Task: estimate the r2SCAN+rVV10 with independent particles and HSE06's gap result for stannous sulfate (SnSO₄) [Pnma, orthorhombic].
Answer: IPA optical dielectric constant 3.46, Abbe number Vd 35.5, variation of the optical absorption onset with polarisation 0.29 eV and α at λ = 589 nm 0.00 per μm

Q: What does r2SCAN+D4 give for AuAlS₂ (gold aluminum sulfide) [Ibam, orthorhombic]?
A: The mean atomic volume is 21.6 A^3/atom.

Q: What does DFT-r2SCAN give for beta-NiZn [Pm-3m, cubic]?
A: The solar absorption efficiency of a flat surface is 37 %, the −ε′/ε″ (633 nm) is 0.49, the R at 633 nm is 61 %, the light transmittance τv of a layer of thickness 10 nm under daylight illumination is 35 %, the reflectance contrast between polarisations at 633 nm is 0 points and the avg. imaginary dielectric constant from band-to-band transitions (800–2500 nm) is 19.3.

Task: estimate the DFT-r2SCAN result for KTi₃Bi₃Te (potassium titanium bismuth telluride) [Fmmm, orthorhombic].
Answer: spin polarization of the current (negative for minority spin) 0.0 %, minimum directional plasma frequency 0.34 eV, largest principal plasma frequency 2.96 eV, product of bulk resistivity and electron mean free path 34.7 10⁻¹⁶ Ω m², minimum ρλ over the transport axes 23.2 10⁻¹⁶ Ω m² and root-mean-square Fermi speed ⟨v_F²⟩^(1/2) 3.80 10⁵ m/s